Simulation summary

When an O vacancy with added F near the interface of amorphous Al2O3 on amorphous InGaZnO4 (1.4 Å into the amorphous Al2O3 from interface 2) is calculated with HSE (remark: one site in one model; shallow levels aren't counted), the charge state stable throughout the band gap of amorphous InGaZnO<sub>4</sub> is 1 e.
We ran r²SCAN on defect complex of an oxygen vacancy and an added fluorine atom near the a-SiO<sub>2</sub>/a-InGaZnO<sub>4</sub> heterointerface (in the amorphous InGaZnO<sub>4</sub>, 0.8 Å away from interface 1) (remark: one site in one model; shallow levels aren't counted) and found that its charge state stable throughout the band gap of amorphous InGaZnO<sub>4</sub> is 1 e.